Simulation summary

At the r2SCAN+rVV10 level, the ligand transfer F* + SiCl2(CH3)2 → Cl* + SiFCl(CH3)2, which hands Cl to a top Hf atom (originally bonded to 5 F and 1 O) on amorphous HfO$_{2}$ film surface carrying 6.7 fluorine atoms per nm² (surface area of 1.19 nm² per cell) (remark: one patch of a glass that a learned potential made; the surface is metastable, as it has a lower form) shows a d(Cl–Hf) of the new bond in the product of 2.35 angstrom.